Simulation summary

Q: What does mBEEF give for a neutral Pd-on-Sn antisite (Pd_Sn) in tetragonal FePd9Sn2 (P4/mmm) (supercell of 24 atoms)?
A: The density of states within about 0.4 eV of the Fermi level is 0.707 states/eV per atom, the spin polarisation near the Fermi level is -17.55 %, the net spin moment of the cell is 9.628 μB and the largest spin moment on one atom is 3.577 μB.

Q: What does r2SCAN give for a neutral Al-on-Cu antisite (Al_Cu) (next to 6 Al, 2 Au and 4 Cu) in monoclinic Al2AuCu3 (C2/c) (supercell of 48 atoms)?
A: The density of states within about 0.4 eV of the Fermi level is 0.224 states/eV per atom.

Q: What does HLE17 give for monoclinic Hf2Si4Ti3 (P2_1/c)?
A: The density of states within about 0.4 eV of the Fermi level is 0.664 states/eV per atom.

Task: estimate the HISS result for a Zr substitutional on La (Zr_La) in rhombohedral La3Ru2 (R-3c) (1/18 substitution).
Answer: density of states within about 0.4 eV of the Fermi level 0.392 states/eV per atom

Task: estimate the PBEsol result for a neutral Sn vacancy in CuAuSn (F-43m) (24-atom cell) (remark: doubtful).
Answer: density of states within about 0.4 eV of the Fermi level 0.375 states/eV per atom

Task: estimate the HSE06 result for a neutral Te vacancy (next to 2 Nb and 3 Te) in a sheet of NbGeTe4 (36-atom cell) (remark: doubtful: the cells may differ in a second way, such as a distortion that only some of them made, so their differences needn't come from the stated change).
Answer: density of states within about 0.4 eV of the Fermi level 0.306 states/eV per atom

Q: What does PBEsol give for a neutral In-on-Ga antisite in ZrIn2Ga (P4/mmm) (32-atom cell)?
A: The density of states within about 0.4 eV of the Fermi level is 0.427 states/eV per atom.

Q: What does WC give for cubic B4NbTa3 (Pm-3m)?
A: The density of states within about 0.4 eV of the Fermi level is 0.210 states/eV per atom.